Simulation summary

According to r²SCAN+SOC, Ir substituting for Ru in Ru2NiAg (Cmmm) (1 in 18) (remark: doubtful: it includes the strain energy of another functional's geometry) has a substitution energy of -0.27 eV.

According to HSE06, the (110) surface of Mn2TaGe (Fm-3m, #225) (d_slab = 4.2 Å) has a N(E) within ~0.2 eV of E_F of 0.466 states/eV per atom, a spin polarization near E_F of 1.54 % and a highest spin moment of any atom of 3.834 μB.

According to optPBE-vdW, SrYSb (I4/mmm) (remark: doubtful: it includes the strain energy of another functional's geometry) has an E_form of -0.87 eV/atom.

According to HSE06, the (10-10) surface of Au2NiSc3 (P-3m1, #164) (d_slab = 4.0 Å) (remark: doubtful: it includes the strain energy of another functional's geometry) has a surface energy γ of 1.33 J m⁻².

According to PBEsol, Mo4W2Nb (Fmmm, #69) has an incompressibility of 277 GPa.

At the r2SCAN level, the point defect F_N (next to 3 Mg and 3 Ta) in MnTa3Mg4N8 (R-3m, #166) (1 out of 16) shows a substitution energy of -0.03 eV.

At the HSE03 level, Ag5Te2Se (C2/c, #15) shows a N(E) within ~0.4 eV of E_F of 0.335 states/eV per atom.

At the optPBE-vdW level, the point defect V_Hf^× in TiZr2HfN4 (C2/m, #12) (supercell of 32 atoms) shows a N(E) within ~0.4 eV of E_F of 0.297 states/eV per atom.